[HSE06+D3(BJ)] Zr2SnS2Se4 (P3m1) (remark: doubtful: it includes the strain energy of another functional's geometry): formation enthalpy = -1.26 eV atom⁻¹
[DFT (PBEsol)] Cu4Ga3Sn3 (P3m1): formation enthalpy = -0.06 eV atom⁻¹
[rVV10] Ni4Au3In3 (P2/m) (remark: doubtful: it includes the strain energy of another functional's geometry): formation enthalpy = -0.04 eV atom⁻¹
[SOGGA] Mg2TiNbIr2Zn2 (No. 115): formation enthalpy = -0.35 eV atom⁻¹
[r2SCAN meta-GGA] Ti2VIr2CoAl2 (No. 82): formation enthalpy = -0.80 eV atom⁻¹
[PET-OMat-S (machine-learned potential)] Nb2Co3Al intermetallic (No. 123): formation enthalpy = -0.25 eV atom⁻¹
[SevenNet-l3i5 (machine-learned potential)] C12H12Br12 (P-1) (remark: doubtful: it includes the strain energy of another functional's geometry): formation enthalpy = -0.03 eV atom⁻¹
[rev-vdW-DF2] WVRe2Te8 (Imm2): formation enthalpy = 0.02 eV atom⁻¹